Simulation summary

## reaction Ru(Me-amd)2(CO)* → Ru(Me-amd)(CO)* + Me-amd* on Ru(0001), Me-amd: N,N'-dimethylacetamidinate
optB88-vdW//rev-vdW-DF2 results
remark: this method puts whole depositions too far uphill
surface reaction energy ΔE, each adsorbate in its own cell: -0.38 eV

## Mo(110) (clean surface), reaction Mo(MeCp)(CO)2(NO) → O* + C8H7MoNO2* (Mo(MeCp)(CO)2(NO) = dicarbonyl(methylcyclopentadienyl)(nitrosyl)molybdenum) at a full inhibitor layer of acetylacetone (enol) (bound by Hacac → C5H7O2* + ½ H2; 3.3 per nm²), 1.54 nm² cell
r2SCAN+rVV10 results
remark: not checked against measurements; a spectator ligand has slipped on or left its metal; the inhibitors move aside, over an unknown barrier
reaction energy with the products still adsorbed, referenced to the separated reactants: -1.26 eV